Calculated properties

crystal  symmetry  case  method  remark  result
β-ZrF4 (-111) surface  -  top Zr atom (originally bonded to 6 F) carrying 3 HCOO (the surface has 3 F fewer), 1.80 nm² cell  r2SCAN+rVV10  -  Bader net atomic charge (NAC) of Zr 2.83 e; Σq_Bader over the ligands -1.94 e; Δz of the Zr atom (positive outward) 0.19 Å; shortest Zr–surface bond length 2.03 Å; number of bonds still linking the Zr atom to the surface 3
β-ZrF4 (-111) surface  -  top Zr atom (originally bonded to 6 F) carrying 3 C2H5 (the surface has 3 F fewer), 1.80 nm² cell  r2SCAN+rVV10  -  Bader net atomic charge (NAC) of Zr 2.29 e; Σq_Bader over the ligands -1.41 e; Δz of the Zr atom (positive outward) 1.55 Å; shortest Zr–surface bond length 2.24 Å; number of bonds still linking the Zr atom to the surface 3
rhombohedral Bi2Te3  R-3m  Zr on Bi's site  r2SCAN+rVV10  -  Q_Bader(Zr), q = +1 1.83 e
fluorinated (-111) surface of monoclinic ZrO2 with 18.0 F atoms per nm²  -  top Zr atom (originally bonded to 6 F; already out on the surface, 6.4 Å from its lattice site) carrying 1 CH3CN, in a rebuilt form of the surface, 1.33 nm² cell  r2SCAN+rVV10  includes a rearrangement of the surface; the surface has many rebuilt forms, and lower ones may exist; the surface is metastable, as it has a lower form  Bader net atomic charge (NAC) of Zr 2.83 e; Σq_Bader over the ligands 0.11 e; Δz of the Zr atom (positive outward) -0.35 Å; shortest Zr–surface bond length 2.16 Å; number of bonds still linking the Zr atom to the surface 4